We ran r2SCAN on NbGa2Al (#119) and found that its density of states at the Fermi level is 0.12 per eV per atom.
When Ca8AgAu2 (#8) is calculated with r2SCAN, the average atomic basin volume of calcium from Bader analysis is 21.8 Å^3, the average atomic basin volume of silver from Bader analysis is 61.7 Å^3 and the average atomic basin volume of gold from Bader analysis is 61.8 Å^3.
We ran r2SCAN+rVV10 on Mg(SH)I (#186) and found that its minimum H–S interatomic distance is 1.35 Å, its minimum Mg–S interatomic distance is 2.57 Å and its minimum Mg–I interatomic distance is 2.98 Å.
We ran r2SCAN+rVV10 on C8H4Cl2N2 (C2/c) and found that its electron density-of-states effective mass is 5.3 m₀, its effective density of states at the conduction band edge at room temperature is 3e+20 cm⁻³, its spacing of the two lowest CBs is 0.03 eV, its effective mass of a hole (m*_h) is 2.9 m₀, its DOS effective mass m*_DOS (holes) is 3.5 m₀ and its valence band effective density of states N_v at room temperature is 1.6e+20 cm⁻³.
We ran r2SCAN on Zr6TaZn5 (#71) and found that its unscreened plasma energy of the conduction electrons is 2.58 eV, its smallest principal value of unscreened ħω_p is 2.52 eV, its lowest plasmon frequency is 15.69 eV, its solar energy absorption of an opaque layer is 44 %, its T_lum (film thickness 10 nm) is 19 % and its width of the hyperbolic frequency range is 0.00 eV.
When Ta2Nb4Au3C3 (#15) is calculated with r2SCAN, the average partial charge on tantalum by Bader partitioning is 1.59 e, the average partial charge on niobium by Bader partitioning is 1.47 e, the average partial charge on gold by Bader partitioning is -1.05 e and the average partial charge on carbon by Bader partitioning is -1.97 e.
When Sr7SiN6 (Pbcn) is calculated with r2SCAN, the minimum Si–N interatomic distance is 1.79 Å and the minimum Sr–N interatomic distance is 2.51 Å.
When famatinite-type Cu3AsSe4 is calculated with r2SCAN, the average atomic basin volume of copper from Bader analysis is 14.9 Å^3, the average atomic basin volume of arsenic from Bader analysis is 19.9 Å^3 and the average atomic basin volume of selenium from Bader analysis is 26.7 Å^3.
We ran r2SCAN on ZrW14Mo (#65) and found that its small-sphere absorption in water over the 400–700 nm range is 11 μm²/μm³ and its small-sphere absorption in water over the 700–1350 nm range is 4.3 μm²/μm³.
When ordered CaRuGe0.5Si0.5 (#99) is calculated with r2SCAN, the Re(ε) at 633 nm is 4.5 and the ε_2 at 633 nm is 13.
When ScCoBi (#216) is calculated with r2SCAN, the 6p-projected electron count per Bi site in the occupied bands is 3.8 and the Bi 6p-band center vs. E_F (occupied states) is -3.30 eV.
We ran r2SCAN on Ba2Pt3ZnSn4 (P-4m2) and found that its small-sphere absorption in water over the 400–700 nm range is 26 μm²/μm³ and its small-sphere absorption in water over the 700–1350 nm range is 6.2 μm²/μm³.
We ran r2SCAN on Hf2TiNi4As4 (#6) and found that its V/N is 15.3 Å³/atom.
We ran r2SCAN on Ca2La2MgTi3O12 (#14) and found that its V/N is 11.7 Å³/atom.
We ran r2SCAN on Ca2Pd3CuAl4 (#115) and found that its 4d-projected electron count per Pd site in the occupied bands is 9.4, its Pd 4d-band center vs. E_F (occupied states) is -3.80 eV, its 3d-projected electron count per Cu site in the occupied bands is 9.8, its Cu 3d-band center vs. E_F (occupied states) is -3.45 eV, its 3p-projected electron count per Al site in the occupied bands is 2.4 and its Al 3p-band center vs. E_F (occupied states) is -2.82 eV.
When Ta6NbRu2 (#12) is calculated with r2SCAN, the minimum Ta–Ru interatomic distance is 2.76 Å and the minimum Nb–Ru interatomic distance is 2.79 Å.
When NaMoH2F8 (Cccm) is calculated with r2SCAN+U, the electron density-of-states effective mass is 26 m₀, the effective density of states at the conduction band edge at room temperature is 3.3e+21 cm⁻³, the CB1–CB2 separation within the CBM spin channel is 0.07 eV, the DOS effective mass m*_DOS (holes) is 23 m₀, the valence band effective density of states N_v at room temperature is 2.8e+21 cm⁻³ and the energy offset ΔE to the next same-spin valence band is 2.91 eV.
When Cu3Ag (#12) is calculated with r2SCAN, the average partial charge on copper by Bader partitioning is 0.04 e and the average partial charge on silver by Bader partitioning is -0.12 e.
When Sr4LaSe5 (#139) is calculated with r2SCAN+rVV10, the Drude plasma frequency is 2.23 eV, the Fermi-surface rms average of v_F is 5.58 ×10⁵ m/s, the product of resistivity and mean free path is 57.0 ×10⁻¹⁶ Ω m², the min. plasma freq. is 0.73 eV, the largest principal value of ω_p is 2.69 eV and the ρ_0λ along the best axis is 39.9 ×10⁻¹⁶ Ω m².
We ran r2SCAN on BaAuAl2Sn (#107) and found that its DOS(E_F) (with SOC) is 0.30 per eV per atom.
When In2TiF6 (#12) is calculated with r2SCAN+U+rVV10, the electron effective mass along an axis tilted 14 degrees from [10−1] is 1.7 m₀, the electron mass parallel to the b-axis is 5.8 m₀ and the electron effective mass along an axis tilted 10 degrees from [101] is 9.1 m₀.
We ran r2SCAN on Hf2Zn3Al (#25) and found that its CIE 1976 lightness is 74, its CIELAB a* is 2, its b* is 3 and its CIELAB chroma is 3.
We ran r2SCAN on Sn-119 Moessbauer spectrometry of Sr2Pd4Zn3Sn (#115) and found that its Sn isomer shift relative to CaSnO3 or SnO2 is 1.87 mm/s, its nuclear quadrupole splitting of Sn is 0.61 mm/s, its principal component of the electric field gradient at the tin site is -7.41 ×10²¹ V/m² and its asymmetry parameter η of the Sn EFG tensor is 0.00.
We ran r2SCAN+rVV10 on C12H26Cl2N2O2 (#2) and found that its rate of change of the band gap with pressure is 149 meV/GPa, its theoretical bandgap volume deformation potential α_V is -2.06 eV, its theoretical slope of the minimum direct gap vs. ln(V/V_0) is -2.02 eV and its bulk modulus under hydrostatic loading is 13.9 GPa.